Simulation summary

HSE06 (relaxed in HSE06) run on substitutional nitrogen impurity (N_O) in amorphous InGaZnO4, O site, original bond lengths 1.84 Å (Ga), 1.96 Å (Zn), 2.19 Å (In) (remark: a learned potential made the glass; not checked against measurements, and a related check on crystals missed; the RPA puts such levels lower in energy; one site in one model; includes a lasting rearrangement of the glass) finished: transition level below conduction band (+1/-1) = 0.85 eV